First-principles data

Cu (space group Fm-3m); PBE+D3(BJ); near-Fermi-level density of states (DOS, window half-width ≈ 0.2 eV): 0.296 states/eV per atom; avg. Fermi velocity v_F: 10.93 10⁵ m/s
AgCuPdSn (space group R3m), at 12 GPa; PBEsol+D3(BJ); near-Fermi-level density of states (DOS, window half-width ≈ 0.2 eV): 0.314 states/eV per atom
AgRu (space group Pmmn); DFT (PBEsol); calculated density: 11.65 g cm⁻³; average nearest-neighbour interatomic distance: 2.677 angstrom
ordered SnS1.25Se0.75 (space group Cm); DFT (PBEsol); cell length a: 12.84 angstrom; b: 7.420 angstrom; unit cell dimension c: 7.473 angstrom; calculated density: 4.958 g cm⁻³; average nearest-neighbour interatomic distance: 2.607 angstrom; β (conventional cell): 124.9 degrees
molybdenum dibromide dioxide, 2D form; DFT (PBE); electron affinity χ: 5.53 eV
CaCoCl5 (space group C2/c); DFT (PBEsol); calculated density: 2.972 g cm⁻³; average nearest-neighbour interatomic distance: 2.302 angstrom; cell length a: 10.33 angstrom; b: 7.229 angstrom; unit cell dimension c: 8.964 angstrom; β (conventional cell): 112.7 degrees
Cu2CdSnO4 (space group P-3m1), -0.75% biaxial strain in the (0001) plane; PET-OMat-S (machine-learned potential); cell volume per atom: 15.0 Å^3/atom
YSc2InN4 (space group P4mm), -0.75% biaxial strain in the (001) plane; r2SCAN meta-GGA; cell volume per atom: 12.5 Å^3/atom
magnesium silicon nitride (space group R3m), +1.5% biaxial strain in the (0001) plane; PET-OMat-S+D3(BJ) (machine-learned potential); cell volume per atom: 11.1 Å^3/atom
zincblende Si0.5Ge0.5, +1.5% biaxial strain in the (001) plane; PET-MAD-S 1.6 (machine-learned potential); lowest zone-centre optic mode frequency (negative when imaginary): 403.5 cm⁻¹
CdHgSSe (space group Pmm2), +3.6% biaxial strain in the (001) plane; DFT (PBE); E_strain: 8.358 meV/atom; direction-averaged in-plane stress σ_ip (positive for tension): 1.352 GPa
BaSnP2O8 (space group C2/m); DFT (PBEsol); formation energy from the elements: -2.47 eV/atom